| compound | symmetry | functional | theoretical band gap E_g [eV] | measured |
|---|---|---|---|---|
| CsCl-type CsBr | Pm-3m | r2SCAN+rVV10 | 5.29 | band gap = 7.3 eV (CsCl type, mostly low-temperature values) |
| cubic Ga2HfCl6 | Fm-3m, No. 225 | hybrid DFT (HSE06) | 4.77 | - |